Crystal, Symmetry, Case, Method, Remark, Surface formation energy [J/m^2]
Ni3 Sb1, #139, "(1 0 0) surface, 7.3 Å film", HISS, doubtful: it includes the strain energy of another functional's geometry, 1.93